crystal  symmetry  case  method  remark  result  measured
BiMnS$_{3}$  C2/m, monoclinic  (010)-plane biaxial strain: +1.5%  r2SCAN+rVV10  -  net magnetic moment μ 0.00 μB per atom  -
Al$_{4}$CdO$_{8}$Sn  F-43m, cubic  -  PBEsol  doubtful: it includes the strain energy of another functional's geometry  formation energy from the elements -2.37 eV/atom  -
LuO$_{7}$ScSi$_{2}$  C2, monoclinic  (001)-plane biaxial strain: -1.5%  PBEsol  -  hole effective mass m$_{h}$* harmonically averaged over directions 2.857 m₀; energy difference ΔE with respect to the unstrained lattice 4.193 meV per atom; avg. in-plane stress (+ = tension) -3.580 GPa  -
copper(I) selenide (Cu$_{2}$Se)  Pn-3m, cubic  -  PBE  -  theoretical smallest valence-to-conduction band gap at the same k-point 1.710 eV  Cu2Se (fluorite, Fm-3m): band gap 1.2 eV (300 K, direct, uncertain)
PbAl2ZrO6  R32  -  LDA  doubtful: it includes the strain energy of another functional's geometry  formation energy from the elements -2.89 eV/atom  -
Al$_{8}$Cu$_{3}$Ru  C222, orthorhombic  (010)-plane biaxial strain: -1%  PET-MAD-S 1.6 (machine-learned potential)  -  energy difference ΔE with respect to the unstrained lattice 1.471 meV per atom; avg. in-plane stress (+ = tension) -1.612 GPa  -
GeMg$_{3}$  P6$_{3}$/m, hexagonal  -  SCAN  doubtful: the k-mesh, or the interpolation on it, may be too coarse  N(E) within ~0.2 eV of E$_{F}$ 0.377 states/eV per atom  -
S$_{2}$Se$_{2}$TeZn$_{5}$  I-4m2, tetragonal  -  Stillinger-Weber (force field)  -  compression modulus 84 GPa  -
NbSnTe$_{8}$Zr$_{2}$  P2/m, monoclinic  -  PBE  -  formation energy from the elements -0.54 eV/atom  -
AlO$_{6}$Pb$_{2}$Sb  P4/mmm, tetragonal  -  HSE06@PBE  -  theoretical band gap 2.23 eV  -
antimony trichloride (SbCl$_{3}$)  -  freestanding sheet  LDA  doubtful  hole effective mass m$_{h}$* harmonically averaged over directions 3.342 m₀  -
ordered Si$_{0.5}$Sn$_{0.5}$  Pm-3m, cubic  -  r²SCAN  -  N(E) within ~0.2 eV of E$_{F}$ 0.515 states/eV per atom; ⟨v$_{F}$⟩ 14.69 10⁵ m/s; energy per atom referenced to the C222 structure 244.7 meV per atom  -
HfO$_{4}$Sn  P-4m2, tetragonal  -  PBE  -  formation energy from the elements -2.43 eV/atom  -
YBiIn2O6  P-3m1  +4.5% biaxial strain in the (0001) plane, other dimensions held  HSE06@PBE  -  theoretical smallest valence-to-conduction band gap at the same k-point 3.457 eV  -
Mn2P2O7  C2/m  started as C2/m  PBE0  -  net magnetic moment μ 0.91 μB per atom  -
Mn$_{2}$Ni$_{9}$Pt  P4/mmm, tetragonal  -  MACE-MPA-0 (machine-learned potential)  -  atomic volume 11.7 Å³/atom  -